Computed values

| formula | case | method | remark | initial-state chemical shift of the Ga 1s binding energy from its mean in the defect-free film [eV] | initial-state contribution to the Ga 1s binding energy shift, referenced to the same atom with no defect present [eV] |
|---|---|---|---|---|---|
| amorphous InGaZnO4 (a-InGaZnO4) | Ga atom (bonded to 4 O; 3.91 Å from the defect) at an O vacancy (charge 0; the missing O was bonded to 3 In and 1 Ga; nearest metals In at 1.7 Å, In at 2.2 Å, Ga at 2.2 Å, In at 2.3 Å and Ga at 3.5 Å) | r²SCAN | not checked against measurements; a learned potential made the glass; it may ionize in a larger cell; with the core hole its sign may differ | -0.26 | -0.08 |